First-principles data

rSCAN gives ordered Hf0.75Zr0.25Si2 [Cm] a density of electronic states g(E) within roughly 0.4 eV on either side of the Fermi level of 0.270 states/eV per atom. rVV10 predicts that a neutral boron-on-carbon antisite in UB2C [Pmma] (pure-element reservoirs, 32-atom supercell) (remark: doubtful: it includes the strain energy of another functional's geometry) has a formation energy of 0.83 eV. HSE06 predicts that a neutral hafnium-on-titanium antisite in Hf2TiN2O3 [Amm2] (48-site supercell) has a calculated maximum gap around the Fermi energy of 3.379 eV and a calculated HOMO-LUMO energy gap ΔE_HL of 3.379 eV. vdW-DF3-opt2 predicts that a neutral Au vacancy (next to 8 Au, 2 Hf and 4 Zr) in HfZrAu2 [P4mm] (32-atom cell) has a density of electronic states g(E) within roughly 0.4 eV on either side of the Fermi level of 0.550 states/eV per atom. r2SCAN+D3(BJ)-ATM+SOC predicts that the (110) surface of LiNbOsSn [F-43m] (13.4 Å film) has a work function Φ of 3.94 eV. HSE06 predicts that a neutral scandium-on-gallium antisite in Sc3Rh2PdGa3 [P31m] (pure-element reservoirs, 27-atom supercell) (remark: doubtful: it includes the strain energy of another functional's geometry) has a formation energy of 0.36 eV. r2SCAN predicts that HfNb4N5 [I4/m] has a length of lattice vector a of 7.095 Å, a lattice constant c of 4.368 Å, a density of 9.367 g/cc, a mean nearest-neighbour (NN) spacing of 2.182 Å and a smallest interatomic separation of 2.181 Å. GW (G0W0 from r2SCAN) gives bismuth at the barium position in tetragonal barium tungstate (sublattice concentration 1/4) a calculated maximum gap around the Fermi energy of 3.376 eV and a calculated HOMO-LUMO energy gap ΔE_HL of 1.889 eV. HISS gives the titanium monoselenide(11-20) surface [P-6m2] (11.8 Å slab) (remark: doubtful: it includes the strain energy of another functional's geometry) a surface formation energy of 1.13 J/m^2. MACE-MPA-0 (machine-learned potential) gives Cd2TaPd9 [P4/mmm] a volume of 16.2 Å³ per atom. HSE06 predicts that the Ru2Rh(10-11) surface [P-3m1] (9.2 Å slab) has a calculated bandgap of 0.00 eV. rev-vdW-DF2 predicts that Mo2VS3Se3 [Cm] has a density of electronic states g(E) within roughly 0.2 eV on either side of the Fermi level of 0.435 states/eV per atom.